{"formula": "CaAl2Si2-type BaCd2As2", "sg": "P-3m1", "xc": "r2SCAN+rVV10", "net magnetic moment [μB/atom]": 0.0}
{"formula": "Pa3O4N2Cl", "sg": "R-3m", "xc": "GGA-PBE", "net magnetic moment [μB/atom]": 0.0}
{"formula": "Na2ThP2", "sg": "P-3m1", "xc": "GGA-PBE", "net magnetic moment [μB/atom]": 0.0}
{"formula": "cadmium orthogermanate", "sg": "Ama2", "xc": "r2SCAN+rVV10", "net magnetic moment [μB/atom]": 0.0}
{"formula": "Ca2ErCu3", "sg": "Amm2", "xc": "r²SCAN", "remark": "4f moments left out", "net magnetic moment [μB/atom]": 0.0}
{"formula": "CoRuP", "sg": "Pnma", "xc": "GGA-PBEsol", "net magnetic moment [μB/atom]": 0.0}
{"formula": "TlBi(PO4)2", "sg": "Pm", "xc": "r2SCAN+rVV10", "net magnetic moment [μB/atom]": 0.0}
{"formula": "Pd4Pb5", "sg": "R3m", "xc": "r2SCAN+rVV10", "net magnetic moment [μB/atom]": 0.0}
{"formula": "Lu3HfN4", "sg": "Pm-3m", "xc": "GGA-PBE", "net magnetic moment [μB/atom]": 0.0}
{"formula": "BaY4In3Sn2", "sg": "P4/mmm", "xc": "GGA-PBE", "net magnetic moment [μB/atom]": 0.0}
{"formula": "La2Bi", "sg": "I4/mmm", "xc": "GGA-PBE", "net magnetic moment [μB/atom]": 0.0}
{"formula": "PdAu5Cd", "sg": "Cm", "xc": "r²SCAN", "net magnetic moment [μB/atom]": 0.0}
{"formula": "YMgPb", "sg": "I4/mmm", "xc": "GGA-PBE", "net magnetic moment [μB/atom]": 0.0}
{"formula": "ordered Cd0.2Zn0.8Cl2", "sg": "C2/m", "xc": "r2SCAN+rVV10", "net magnetic moment [μB/atom]": 0.0}
{"formula": "ThSiS", "sg": "I4/mmm", "xc": "r2SCAN+rVV10", "net magnetic moment [μB/atom]": 0.0}
{"formula": "RbGeI3", "sg": "Cc", "xc": "r2SCAN+rVV10", "net magnetic moment [μB/atom]": 0.0}
{"formula": "RbCaAs", "sg": "P4/nmm", "xc": "r2SCAN+rVV10", "net magnetic moment [μB/atom]": 0.0}
{"formula": "ThZnAsN", "sg": "P63mc", "xc": "HSE06+D3", "net magnetic moment [μB/atom]": 0.0}
{"formula": "TlScS2", "sg": "P3m1", "xc": "r2SCAN+rVV10", "net magnetic moment [μB/atom]": 0.0}
{"formula": "tungsten aluminum boride", "sg": "Cmcm", "xc": "r²SCAN", "net magnetic moment [μB/atom]": 0.0}
{"formula": "Rb2Pd2Pt", "sg": "R-3m", "xc": "r²SCAN", "net magnetic moment [μB/atom]": 0.0}
{"formula": "CsPt2Ga", "sg": "R-3m", "xc": "GGA-PBE", "net magnetic moment [μB/atom]": 0.0}
{"formula": "Cs2NiF6", "sg": "Fm-3m", "xc": "r2SCAN+U", "net magnetic moment [μB/atom]": 0.0}
{"formula": "NaRu6P4", "sg": "P-6m2", "xc": "r²SCAN", "net magnetic moment [μB/atom]": 0.0}
{"formula": "CeLu3N4", "sg": "Pm-3m", "xc": "GGA-PBE", "net magnetic moment [μB/atom]": 0.0}
{"formula": "Yb3Ag2Te4", "sg": "F-43m", "xc": "r2SCAN+rVV10", "net magnetic moment [μB/atom]": 0.0}
{"formula": "MgCu2-type SrAl2", "xc": "GGA-PBE", "net magnetic moment [μB/atom]": 0.0}
{"formula": "Na2Ce2RhAs3", "sg": "P63/mmc", "xc": "r2SCAN+rVV10", "net magnetic moment [μB/atom]": 0.0}
{"formula": "TmZnIn", "sg": "P63mc", "xc": "r²SCAN", "remark": "4f moments left out", "net magnetic moment [μB/atom]": 0.0}
{"formula": "Sr3YRhO6", "sg": "R-3c", "xc": "r²SCAN", "net magnetic moment [μB/atom]": 0.0}
{"formula": "Cs3ScAs2", "sg": "Ibam", "xc": "r2SCAN+rVV10", "net magnetic moment [μB/atom]": 0.0}
{"formula": "Sr2CuNiN2", "sg": "P21/m", "xc": "r²SCAN", "net magnetic moment [μB/atom]": 0.0}